Calculated properties

BN (F-43m), Mn replacing B (MnB), overall spin moment 3 μB when the defect charge is +1, 4 μB when it is 0, metastable arrangement when it is +1 / DD-r²SCAN (remark: the carrier changes its orbital on the way; such barriers missed their lab check, and real ones can be far lower) / nonradiative hole capture barrier in the Marcus approximation, charge state 0 before capture: 0.67 eV
InGaZnO4 (P2/m), complex of Sn replacing Ga and the In vacancy (SnGa–VIn), ordered-cation cell, In site, coordination number 6 (O), d_avg = 2.19 Å, M = 2 μB (q = 0), M = 1 μB (q = -1) / HISS (remark: one charge is never the lowest (negative U); the same atoms are lower as another defect; such barriers missed their lab check, and real ones can be far lower) / ΔEb for e⁻ capture (Marcus), initial charge state 0: 0.23 eV / nonradiative hole capture barrier in the Marcus approximation, charge state -1 before capture: 0.02 eV
GaN, complex of Si replacing Ga and the Ga vacancy (SiGa–VGa), spin-polarized, total moment 2 μB at charge state 0 and 1 μB at charge state -1 / DD-r²SCAN (remark: the spin is unsure; such barriers missed their lab check, and real ones can be far lower) / ΔEb for e⁻ capture (Marcus), initial charge state 0: 0.68 eV / nonradiative hole capture barrier in the Marcus approximation, charge state -1 before capture: 0.55 eV
ZnO, complex of F replacing O and the Zn vacancy (FO–VZn), spin-polarized, total moment 2 μB at charge state +1 and 1 μB at charge state 0 / DD-r²SCAN (remark: the carrier changes its orbital on the way; such barriers missed their lab check, and real ones can be far lower) / ΔEb for e⁻ capture (Marcus), initial charge state +1: 0.74 eV / nonradiative hole capture barrier in the Marcus approximation, charge state 0 before capture: 0.00 eV
β-Si3N4, complex of Hf replacing Si and the N vacancy (HfSi–VN), on N bonded to 3 Si at 1.73 Å on average, magnetization 0 μB per cell at charge +1 and 1 μB per cell at charge 0 / DFT-HSE06 (remark: such barriers missed their lab check, and real ones can be far lower) / ΔEb for e⁻ capture (Marcus), initial charge state +1: 2.24 eV / classical hole capture barrier at charge 0 from the configuration coordinate diagram: 0.63 eV / nonradiative hole capture barrier in the Marcus approximation, charge state 0 before capture: 0.49 eV
GaAs, Cl replacing As (ClAs), spin-polarized, total moment 1 μB at charge state +1 and 0 μB at charge state 0 / DD-r²SCAN (remark: one charge is never the lowest (negative U); one vibration describes it poorly; from an extrapolated curve; such barriers missed their lab check, and real ones can be far lower) / ΔEb for e⁻ capture (Marcus), initial charge state +1: 0.08 eV / classical hole capture barrier at charge 0 from the configuration coordinate diagram: 0.03 eV / nonradiative hole capture barrier in the Marcus approximation, charge state 0 before capture: 0.00 eV
CdTe, Sb replacing Cd (SbCd), spin-polarized, total moment 1 μB at charge state +2 and 0 μB at charge state +1 / DFT-HSE06 (remark: such barriers missed their lab check, and real ones can be far lower) / ΔEb for e⁻ capture (Marcus), initial charge state +2: 1.67 eV / classical hole capture barrier at charge +1 from the configuration coordinate diagram: 0.02 eV / nonradiative hole capture barrier in the Marcus approximation, charge state +1 before capture: 0.02 eV
rutile (TiO2), Os replacing Ti (OsTi), spin-polarized, total moment 1 μB at charge state +3 and 2 μB at charge state +2 / DFT-HSE06 (remark: depends on the cell's size; such barriers missed their lab check, and real ones can be far lower) / ΔEb for e⁻ capture (Marcus), initial charge state +3: 0.70 eV
HfZrO4 (Pc), Si on Hf's site next to a vacancy of O, on the O site with 2 Hf + 1 Zr neighbours at a mean 2.11 Å, net spin 0 μB at charge +2 and 1 μB at charge +1 / HISS (remark: one charge is never the lowest (negative U); the host also self-traps holes; such barriers missed their lab check, and real ones can be far lower) / nonradiative hole capture barrier in the Marcus approximation, charge state +1 before capture: 2.31 eV
wurtzite BeO (P6_3mc), H at an interstitial site (H(i)), overall spin moment 0 μB when the defect charge is +1, 1 μB when it is 0, metastable arrangement when it is +1 / DFT-HSE06 (remark: one charge is never the lowest (negative U); other motions may carry the capture; one vibration describes it poorly; from an extrapolated curve; such barriers missed their lab check, and real ones can be far lower) / nonradiative hole capture barrier in the Marcus approximation, charge state 0 before capture: 0.19 eV
Ge, complex of substitutional S and substitutional Sn (SGe–SnGe), spin-polarized, total moment 0 μB at charge state +2 and 1 μB at charge state +1 / HISS (remark: such barriers missed their lab check, and real ones can be far lower) / ΔEb for e⁻ capture (Marcus), initial charge state +2: 1.54 eV / classical hole capture barrier at charge +1 from the configuration coordinate diagram: 1.18 eV / nonradiative hole capture barrier in the Marcus approximation, charge state +1 before capture: 1.60 eV
rutile SnO2, N replacing O (NO), overall spin moment 1 μB when the defect charge is +4, 2 μB when it is +3, metastable arrangement when it is +4 / DD-r²SCAN (remark: it has rearranged away from the named sites; the same atoms are lower as another defect; one charge is never the lowest (negative U); an unsure charge correction; one vibration describes it poorly; from an extrapolated curve; such barriers missed their lab check, and real ones can be far lower) / ΔEb for e⁻ capture (Marcus), initial charge state +4: 0.04 eV / nonradiative hole capture barrier in the Marcus approximation, charge state +3 before capture: 0.38 eV
MgO, Zn replacing Mg (ZnMg), spin-polarized, total moment 1 μB at charge state +1 and 0 μB at charge state 0 / DD-r²SCAN (remark: the carrier changes its orbital on the way; such barriers missed their lab check, and real ones can be far lower) / nonradiative hole capture barrier in the Marcus approximation, charge state 0 before capture: 0.01 eV
alpha-Al2O3 (R-3c), interstitial Mo, net spin 2 μB at charge +2 and 1 μB at charge +1 / DD-r²SCAN (remark: such barriers missed their lab check, and real ones can be far lower) / ΔEb for e⁻ capture (Marcus), initial charge state +2: 1.50 eV
monoclinic HfO2 (P2_1/c), complex of Si replacing Hf and the O vacancy (SiHf–VO), on O bonded to 3 Hf at 2.08 Å on average, magnetization 0 μB per cell at charge +2 and 1 μB per cell at charge +1 / DD-r²SCAN (remark: one charge is never the lowest (negative U); such barriers missed their lab check, and real ones can be far lower) / ΔEb for e⁻ capture (Marcus), initial charge state +2: 0.04 eV
cubic In2O3, Se replacing O (SeO), spin-polarized, total moment 0 μB at charge state +4 and 1 μB at charge state +3 / DFT-r2SCAN (remark: it has rearranged away from the named sites; one charge is never the lowest (negative U); the host also self-traps holes; from an extrapolated curve; such barriers missed their lab check, and real ones can be far lower) / nonradiative hole capture barrier in the Marcus approximation, charge state +3 before capture: 0.04 eV
zinc-blende SiGe (F-43m), B on Ge's site next to a vacancy of Ge, an ordered alloy, net spin 1 μB at charge 0 and 0 μB at charge -1 / DD-r²SCAN (remark: the same atoms are lower as another defect; the spin is unsure; a lower electronic state was found; other motions may carry the capture; from an extrapolated curve; such barriers missed their lab check, and real ones can be far lower) / ΔEb for e⁻ capture (Marcus), initial charge state 0: 0.12 eV
4H-SiC, complex of Ge replacing Si and the C vacancy (GeSi–VC), at the hexagonal Si site and the quasi-cubic C site, total magnetic moment 0 μB (charge 0) and 1 μB (charge -1), metastable state of charge -1 / DD-r²SCAN (remark: such barriers missed their lab check, and real ones can be far lower) / ΔEb for e⁻ capture (Marcus), initial charge state 0: 0.01 eV / nonradiative hole capture barrier in the Marcus approximation, charge state -1 before capture: 2.13 eV
wurtzite AlN (P63mc), Zn on Al's site next to a vacancy of Al, net spin 2 μB at charge -2 and 1 μB at charge -3, in a metastable form at charge -3 / DFT-r2SCAN (remark: the pair isn't bound at some charges; such barriers missed their lab check, and real ones can be far lower) / ΔEb for e⁻ capture (Marcus), initial charge state -2: 1.49 eV / nonradiative hole capture barrier in the Marcus approximation, charge state -3 before capture: 1.52 eV
hexagonal La2O3, native O interstitial (O(i)), spin-polarized, total moment 1 μB at charge state -1 and 0 μB at charge state -2 / DFT-HSE06 (remark: one charge is never the lowest (negative U); the carrier changes its orbital on the way; the host also self-traps holes; such barriers missed their lab check, and real ones can be far lower) / nonradiative hole capture barrier in the Marcus approximation, charge state -2 before capture: 0.02 eV
tetragonal SrTiO3 (I4/mcm), Mn replacing Ti (MnTi), spin-polarized, total moment 3 μB at charge state 0 and 4 μB at charge state -1 / HISS (remark: the carrier changes its orbital on the way; depends on the cell's size; may include a distortion of the host itself; such barriers missed their lab check, and real ones can be far lower) / ΔEb for e⁻ capture (Marcus), initial charge state 0: 0.02 eV / classical hole capture barrier at charge -1 from the configuration coordinate diagram: 0.15 eV / nonradiative hole capture barrier in the Marcus approximation, charge state -1 before capture: 0.09 eV
ZnSe, Cu replacing Zn (CuZn), spin-polarized, total moment 1 μB at charge state 0 and 0 μB at charge state -1 / HISS (remark: such barriers missed their lab check, and real ones can be far lower) / nonradiative hole capture barrier in the Marcus approximation, charge state -1 before capture: 0.27 eV
quartz (SiO2) (P3_221), complex of C replacing Si and the O vacancy (CSi–VO), overall spin moment 0 μB when the defect charge is +2, 1 μB when it is +1, metastable arrangement when it is +2 / DFT-r2SCAN (remark: one charge is never the lowest (negative U); the carrier changes its orbital on the way; one vibration describes it poorly; such barriers missed their lab check, and real ones can be far lower) / ΔEb for e⁻ capture (Marcus), initial charge state +2: 0.42 eV / classical hole capture barrier at charge +1 from the configuration coordinate diagram: 0.00 eV / nonradiative hole capture barrier in the Marcus approximation, charge state +1 before capture: 0.01 eV
cubic diamond (C), substitutional Rh (RhC), spin-polarized, total moment 1 μB at charge state 0 and 0 μB at charge state -1 / DFT-r2SCAN (remark: the spin is unsure; other motions may carry the capture; the carrier changes its orbital on the way; such barriers missed their lab check, and real ones can be far lower) / ΔEb for e⁻ capture (Marcus), initial charge state 0: 0.10 eV